underdense amorphous InGaZnO4 of density 4.75 g/cm³, In atom (bonded to 4 O at 2.02 to 2.10 Å), no defects, quench #4 by r²SCAN with semicore states (remark: such values missed their lab check, which had only other elements; a learned potential made the glass) → QCC C_Q for In-115 383 MHz